Computed values

| formula | symmetry | case | method | volume [Å³ per atom] |
|---|---|---|---|---|
| PbSn4Te5 | I4/mmm, tetragonal | +1% biaxial strain in the (100) plane | DFT (r2SCAN) | 33 |